DFT results

At the scalar-relativistic MP2 level, the isolated neutral Ne–Mg diatomic system (ΔE = E_pair − ΣE_atom, lowest electronic state identified) (remark: not checked against measurements) shows a pair interaction energy at an interatomic distance of 0.1 Å of 9082.5 eV, a pair interaction energy at an interatomic distance of 0.125 Å of 6379.1 eV, a pair interaction energy at an interatomic distance of 0.15 Å of 4719.9 eV, a pair interaction energy at an interatomic distance of 0.2 Å of 2853.0 eV, a pair interaction energy at an interatomic distance of 0.25 Å of 1842.3 eV and a pair interaction energy at an interatomic distance of 0.3 Å of 1227.4 eV.